| Crystal | Space group | Theory | Reflectance (450 nm) [%] | Reflectance (550 nm) [%] | Reflectance (633 nm) [%] | Reflectance (650 nm) [%] |
|---|---|---|---|---|---|---|
| Cu1 Ga1 Pt1 Ti1 | No. 216 | r²SCAN | 43 | 46 | 49 | 50 |
| CrIr2Pd | R-3m | r²SCAN | 66 | 68 | 71 | 71 |
| Mo1 Ni1 P2 Sr1 | No. 119 | r²SCAN | 36 | 44 | 45 | 46 |
| O6 Ra2 Ru1 Sr1 | No. 225 | r²SCAN | 25 | 23 | 21 | 21 |
| Ag2 La2 Pd15 | No. 166 | r²SCAN | 55 | 55 | 55 | 56 |
| Ga6 Ru1 | No. 63 | r²SCAN | 60 | 62 | 64 | 64 |
| B4 Ta3 | No. 71 | r²SCAN | 49 | 51 | 56 | 57 |
| La3 N3 Ni2 P2 | No. 139 | r²SCAN | 32 | 30 | 30 | 28 |
| Y3PdPt2InSn2 | Amm2 | r²SCAN | 47 | 49 | 53 | 54 |
| Mo1 Ni2 Pt6 | No. 12 | r²SCAN | 68 | 72 | 74 | 74 |
| Ni2ZnIn2 | P-3m1 | r²SCAN | 51 | 48 | 47 | 46 |
| Ga3 La2 Pd4 Sc1 | No. 115 | r²SCAN | 42 | 54 | 54 | 54 |
| Ca3 Cu2 Sb3 | No. 63 | r²SCAN | 45 | 37 | 38 | 38 |
| Mo1 Zr1 | No. 74 | r²SCAN | 56 | 56 | 56 | 57 |
| Cu1 S8 V4 | No. 216 | r²SCAN | 33 | 32 | 39 | 40 |
| Ga6 Pt4 Y1 | No. 187 | r²SCAN | 49 | 63 | 67 | 67 |
| In2 Pd3 Pt1 Y2 | No. 156 | r²SCAN | 38 | 41 | 56 | 59 |
| C1 Ge1 Mn1 Sc2 | No. 123 | r²SCAN | 46 | 44 | 45 | 46 |
| La4Ge5Si2 | P2/m | r²SCAN | 47 | 50 | 55 | 56 |
| Hf1 Mg2 Sn1 | No. 123 | r²SCAN | 49 | 50 | 51 | 51 |
| Ag1 As4 La2 Pd3 | No. 115 | r²SCAN | 47 | 46 | 44 | 43 |
| Ag2 Ir1 La4 Pt1 | No. 10 | r²SCAN | 37 | 51 | 68 | 69 |
| Cr1 V1 Zn4 | No. 216 | r²SCAN | 53 | 55 | 53 | 54 |
| ScHfPt4In2 | P-6m2 | r²SCAN | 44 | 37 | 40 | 43 |
| Cu1 Gd2 Ni2 | No. 71 | r²SCAN | 55 | 54 | 55 | 55 |
| Ru1 Zn4 | No. 87 | r²SCAN | 53 | 54 | 54 | 55 |
| C3 Hf1 Zr2 | No. 12 | r²SCAN | 39 | 43 | 46 | 46 |
| Au1 In2 Sc1 | No. 123 | r²SCAN | 56 | 63 | 62 | 62 |
| O4 Pd1 Sb2 | No. 130 | r²SCAN | 21 | 21 | 21 | 21 |
| TaNbAuZn | Cmm2 | r²SCAN | 51 | 57 | 61 | 61 |
| Ca2 Pd1 | No. 189 | r²SCAN | 45 | 59 | 64 | 64 |
| Ge4 Ir4 La3 | No. 71 | r²SCAN | 45 | 45 | 48 | 48 |